First-principles data

When F5MnRb2 (Cmc2_1, no. 36) is calculated with r²SCAN+U+rVV10 (remark: the magnetic order is undecided), the magnetic moment is 0.50 μB per atom. We ran r2SCAN on LuNi2Bi (Fm-3m) and found that its mean atomic volume is 17.0 Å3/atom.